{"compound": "the reactant complex of the gas-phase abstraction MoF6 + H → MoF5 + HF", "system": "doublet", "method": "r²SCAN-D4//ωB97X-D3(BJ)", "remark": "not checked against measurements", "H(298 K) − ΣH(free reactants, 298 K) [kJ mol⁻¹]": 0.8}
{"compound": "non-crystalline InGaZnO4 formed by cooling at 3 kelvin per picosecond", "system": "O atom (neighbours In at 2.02 Å (which has 5 O), In at 2.05 Å (5 O), In at 2.17 Å (5 O); 2.24 Å from the defect) at an O vacancy (charge +2; the missing O was bonded to 3 In; nearest metals In at 2.3 Å, In at 2.6 Å, In at 2.7 Å, Ga at 2.8 Å and Ga at 3.1 Å), 1 eV broadening, energy scale calibrated to ZnO's measured peak", "method": "LAK with a full core hole on r²SCAN geometries", "remark": "not checked against measurements; a learned potential made the glass", "O K-edge absorption cross section at the 1st of 3 peaks [Mb]": 0.82, "O K-edge XAS peak cross-section (peak 2 of 3) [Mb]": 0.70, "photoabsorption cross-section σ at the 3rd of 3 O K-edge peaks [Mb]": 0.70}
{"compound": "the aqueous cleavage of the Ge-O bond of GeCl2(OH)-OGeH3 (a cluster model of GeO2) by HF2⁻", "system": "3 further explicit waters, etchant at 1 mol/L, associative path", "method": "LC-ωPBE-D3(BJ)/SMD//B3LYP-D4", "remark": "this method missed its lab check; the change with temperature is unreliable", "log10 of the pseudo-first-order Eyring rate constant per bond in s⁻¹ at 80 °C and 1 mol/L etchant": 5.2}
{"compound": "interstitial F at the coincidence interface of Al3Sc(111) with two sheets of graphene", "system": "one solute atom per 0.87 nm², matched at 3:16 surface cells, rotated by 30°, graphene strained by 1.8% and 1.8%", "method": "r²SCAN+rVV10", "remark": "the same calculation in r2SCAN missed its lab check; an idealized interface, with no sites tried inside the graphene", "Rice-Wang work-of-separation change ΔW_sep per segregated atom ending up on the exposed graphene (positive if strengthening) [eV]": 3.81, "change in the work of separation per area (solute on the graphene fracture surface) [J/m²]": 0.71}
{"compound": "a-InGaZnO (In:Ga:Zn = 1:3:6)", "system": "Zn atom (neighbours O at 1.88, 1.92, 2.00 and 2.00 Å; nearest metal Ga at 2.81 Å; 4.59 Å from the defect) at an O vacancy (charge +1; the missing O was bonded to 2 Ga and 1 Zn; nearest metals Ga at 1.6 Å, Ga at 1.8 Å, Zn at 2.5 Å, Ga at 3.4 Å and Zn at 3.5 Å)", "method": "r²SCAN", "remark": "a learned potential made the glass; this form is never the stable one in HSE06", "local s spin magnetization inside the PAW sphere [electrons]": 0.001, "p contribution to the atom's net spin in its projector augmented-wave (PAW) sphere [electrons]": 0.003, "net spin of d character in the atom's projector augmented-wave sphere [electrons]": 0.003}
{"compound": "clean Mo(110)", "system": "C atom (in C2H6Ga; bonded to 3 H and Ga) of the adsorbed product of the step GaMe3 → GaMe2* + Me*, coverage 0.89 per nm²", "method": "r²SCAN on r²SCAN+rVV10 geometries", "remark": "the product may have lower forms", "atoms-in-molecules (AIM) charge on C in the ground state [e]": -0.36, "atoms-in-molecules (AIM) charge on C with the core vacancy present and its charge counted [e]": -1.20, "adsorbate Bader electron gain in the core-hole state (overstates charge transfer)": 0.67}
{"compound": "c-CH2CH2CH2CHCH/Rh(111)", "method": "detailed balance with unit sticking on rev-vdW-DF2", "remark": "this method missed its lab check on binding energies", "log10(kd/s⁻¹) for desorption at 200 °C": 2.2, "log10(kd/s⁻¹) for desorption at 300 °C": 4.8, "log10(kd/s⁻¹) for desorption at 400 °C": 6.7}
{"compound": "the aqueous equilibrium [Pd(NO3)(H2O)3]⁺ ⇌ [Pd(NO3)(OH)(H2O)2] + H⁺", "system": "ligand, in any protonation state: nitrate", "method": "PBE0-D3(BJ)/SMD//B3LYP-D4 with no outer waters and a literature proton hydration energy", "remark": "the same calculation in ωB97M-V/SMD missed its lab check; the method's mean absolute error on like measurements is 4.1 log units", "−log₁₀ Ka (T = 25 °C)": 2.0}
{"compound": "pristine TiN(100)", "system": "bis(ethylcyclopentadienyl)ruthenium adsorbed on a full inhibitor layer of methanethiol (bound by MeSH → CH3S* + ½ H2; 6.2 per nm²), less one molecule per cell,, 1.78 nm² cell", "method": "rev-vdW-DF2//r²SCAN+rVV10", "remark": "not checked against measurements", "E_ads of the molecule (negative = bound) [eV]": -0.59}
{"compound": "inward diffusion of S at the Al-terminated RuAl(100) surface", "system": "1.4 S atoms/nm², from its most stable site on the surface to that up to 2.15 Å deep", "method": "r²SCAN+rVV10 + harmonic transition-state theory on rescaled rev-vdW-DF2 geometries and vibrations", "remark": "not checked against measurements; the saddle leads to a state with a displaced host atom", "decadic logarithm of the 200 °C rate coefficient in s⁻¹": -47.3, "decadic logarithm of the 300 °C rate coefficient in s⁻¹": -37.0, "decadic logarithm of the 400 °C rate coefficient in s⁻¹": -29.8}
{"compound": "monoclinic HfO2", "system": "Ti at the Hf position paired with a native O interstitial (Ti(Hf)–O(i)), in its lowest form at each charge", "method": "DD-r²SCAN", "remark": "not checked against measurements", "relaxation volume of the defect with charge -2, electron chemical potential at the VBM [Å³]": -2.7, "relaxation volume at charge -2, Fermi level at the bottom of the conduction band [Å³]": -5.2, "dΔE_f/dε for (001) in-plane biaxial strain (positive in tension), q = -2, εF = 0 at the VBM [meV/%]": 118, "dE_f/dε (uniaxial stress ∥ [100], tensile ε > 0, q = -2, EF = E_VBM) [meV/%]": 23}
{"compound": "hydroxylated β-Ga2O3(010), with 5.8 terminal OH and 5.8 bridging OH per nm²", "system": "surface O atom (bonded to H and 2 Ga, and to Hf of the adsorbate; donating an H bond to O; 1.8 Å below the adsorbate-free surface's top heavy atom) beside the adsorbed product of the step O-H* + Hf(NMe2)4 → O-Hf(NMe2)3* + HNMe2, coverage 0.73 per nm²", "method": "PBEsol ΔSCF on r²SCAN+rVV10 geometries", "remark": "its lab check passed, but had no case like this; the product may have lower forms", "O 1s binding energy (referenced to the vacuum level of the adsorbate-free surface, calibrated to one measured line) [eV]": 537.20, "binding energy offset of the oxygen 1s photoemission peak from the substrate's own peak [eV]": 1.43}